First-principles data

Compound	Space group	Case	Theory	Calculated max. energy gap near E_F [eV]	Calculated HOMO-LUMO energy gap ΔE_HL [eV]
ordered GaSe0.5S0.5	P-6m2, #187	neutral S on the Se site (S_Se), 32-atom cell	HSE06@PBE	1.845	1.845
ordered Hf0.75Zr0.25O2	Amm2, #38	Nb replacing Hf (Nb_Hf) (site 1 of 2), 1 in 6	DFT-r2SCAN	3.295	0.383